transition-state theory on rev-vdW-DF2//r2SCAN+rVV10 gives TiCl4 adsorbed on a full inhibitor layer of acetic acid (bound by AcOH + NH2* → C2H3O2* + NH3; 4.3 per nm²) on a-Si3N4 slab terminated by NH2 (4.3 nm⁻²) and NH (4.3 nm⁻²) (1.16 nm² cell, gas at 10 Pa) (remark: not checked against measurements; one patch of a glass that a learned potential made; the slab has a lower form; with estimated vibrations) a base-10 logarithm of the equilibrium fractional coverage of the intact adsorbate at 250 °C, without reactions of -5.6. HSE06 ΔSCF on r2SCAN+rVV10 geometries gives a surface Ga atom (bonded to 3 O, and to C of the adsorbate; 1.9 Å below the adsorbate-free surface's top heavy atom) beside intact adsorbed hexafluorobutadiene on bare amorphous InGaZnO4 substrate (coverage 0.86 per nm²) (remark: its lab check passed, but had no case like this; one small patch, and a learned potential made the glass; a bond of the surface opens) a Ga 2p3/2 relative binding energy (substrate line set to zero) of -0.18 eV.